Calculations on ordered AlP0.75As0.25 (R3m) (-0.5% equibiaxial strain in (0001)) with PET-OMat-S (machine-learned potential) yield an energy relative to the unstrained structure of 0.590 meV/atom and a mean biaxial stress (tension positive) of -0.888 GPa.

Calculations on Ti4Pt4In2BiSb (I-4) (+1.5% uniaxial strain along [110]) with DFT-r2SCAN yield an energy relative to the unstrained structure of 2.106 meV/atom and an axial stress under uniaxial loading (tensile positive) of 2.249 GPa.

With PET-MAD-S 1.6 (machine-learned potential), we obtain for ordered Ga0.25Al0.75N (P3m1) (uniaxially strained by +1.2% along [0001]) an energy relative to the unstrained structure of 1.620 meV/atom and an axial stress under uniaxial loading (tensile positive) of 4.042 GPa.

Calculations on In2Al2N3As (Pm) (-3% (001) biaxial strain, out-of-plane dimension fixed) with PET-MAD-S 1.6 (machine-learned potential) yield an energy relative to the unstrained structure of 26.60 meV/atom and a mean biaxial stress (tension positive) of -9.997 GPa.